Computed values

According to r2SCAN+D3(BJ), ZrTiTe4 (space group P2/m) has a V/N of 28.9 Å³ per atom. According to mBEEF, Mg3HgTe2Se2 (space group Cmm2) has an electron effective mass m* of 0.18 m₀.